Q: What does DFT (r2SCAN) give for La2Pd6Cu (space group C2/m)?
A: The average volume of lanthanum atoms by Bader partitioning is 20.5 Å^3, the average volume of palladium atoms by Bader partitioning is 19.0 Å^3 and the average volume of copper atoms by Bader partitioning is 13.5 Å^3.

Q: What does DFT (r2SCAN) give for Ca2Ni3Sn5 (space group Cmc21)?
A: The worst-axis ρ0λ is 81.6 ×10⁻¹⁶ Ω m².

Task: estimate the r2SCAN+rVV10 result for RbAgZrCl6 (space group P-31c).
Answer: electron mass m* in the basal (ab) plane 4.5 m_e and electron effective mass along c 21 m_e

Q: What does DFT (r2SCAN) give for GdYCu2O2S2 (space group P4mm)?
A: The first-neighbor distance r(Y–O) is 2.22 Å, the first-neighbor distance r(Gd–O) is 2.26 Å and the first-neighbor distance r(Cu–S) is 2.39 Å.